Computed values

| crystal | symmetry | system | functional | remark | substitution energy E_sub [eV] |
|---|---|---|---|---|---|
| monoclinic Mo3Al8 | C2/m, no. 12 | germanium on the aluminum site (GeAl) (site 1 of 4), 1 in 24 | PET-MAD-S 1.6 (machine-learned potential) | - | 0.64 |
| rhombohedral CoCuSi4 | R-3m, no. 166 | iron on the cobalt site (FeCo), 1 in 4 | LDA | doubtful: it includes the strain energy of another functional's geometry | 0.01 |
| monoclinic SiGe | P21/m, no. 11 | bismuth on the germanium site (BiGe) (next to 3 Ge and 1 Si), under +2% of biaxial strain in the (001) plane ({110} on the underlying cubic axes), 1 in 16 | GGA-PBEsol | - | 1.23 |
| GeSi2N4 | Cc | Ga substituting for Ge, 1 in 4 | GGA-PBE | - | 0.69 |
| Föppl-structure dilithium peroxide | - | phosphorus on the oxygen site (PO), 1 in 16 | SevenNet-0 (machine-learned potential) | - | 3.34 |
| monoclinic Al4HfZrC5 | Cm, no. 8 | tin on the aluminum site (SnAl) (site 1 of 4), 1 in 12 | GGA-PBE | doubtful | 2.02 |
| orthorhombic In2AlAs2Sb | Imm2, no. 44 | lead on the indium site (PbIn) (next to 4 As), 1 in 10 | GGA-PBEsol | doubtful | 0.98 |
| monoclinic Si5C4Ge | Cm, no. 8 | gallium on the silicon site (GaSi) (site 2 of 5), 1 in 15 | GGA-PBE | - | 0.28 |
| trigonal Cd2SeTe | P3m1, no. 156 | antimony on the selenium site (SbSe), 1 in 9 | LAK | doubtful: it includes the strain energy of another functional's geometry | 2.26 |
| orthorhombic Nb2WMoS8 | Pmm2, no. 25 | indium on the niobium site (InNb) (site 2 of 2), 1 in 4 | optB88-vdW | - | 4.31 |
| diamond-cubic germanium | - | substitutional boron atom (BGe), 1 in 32 | LDA | - | 0.81 |
| hexagonal InTe (indium(II) telluride) | P63/mmc, no. 194 | cadmium on the indium site (CdIn), under -1.2% of biaxial strain in the (0001) plane, 1 in 16 | vdW-DF-cx | doubtful: it includes the strain energy of another functional's geometry | 0.38 |